Within DFT-r2SCAN, KSnH [P21/m] is found to have a conduction-band effective mass of 0.16 mₑ.
ordered Ta0.5Nb0.5As0.75P1.25 [P1] was studied in DFT-r2SCAN, where its Debye temperature (elastic) equals 488.9 K.
Within PET-OMat-S (machine-learned potential), AgTiZr [I4mm] is found to have a softest optical mode frequency at q = 0 (negative if unstable) of 114.5 cm^-1.
GaZnIr2 [Fm-3m] was studied in DFT-HSE06 (remark: doubtful), where its density of states within about 0.4 eV of the Fermi energy equals 0.219 states/eV per atom.
Ag2Au2Mg3 [C2/m] was studied in MS-PBEl, where its density of states within about 0.4 eV of the Fermi energy equals 0.266 states/eV per atom.
La2Y2Zn3Ga [R3m] was studied in DFT-HSE06, where its formation enthalpy equals -0.4 eV per atom.
LiCsTeCl6 [P312] was studied in DFT-PBEsol, where its elastic stiffness constant C33 equals 17.62 GPa, its elastic stiffness constant C44 equals 5.98 GPa, its polycrystalline Poisson's ratio ν (Hill average) equals 0.320, its polycrystalline P-wave velocity equals 2.715 km s⁻¹, its S-wave velocity of the polycrystalline material equals 1.397 km s⁻¹ and its Debye temperature (elastic) equals 145.9 K.
TaTi4Ge3 [I4/mcm] was studied in DFT-r2SCAN, where its a equals 9.993 Å and its c lattice constant equals 5.170 Å.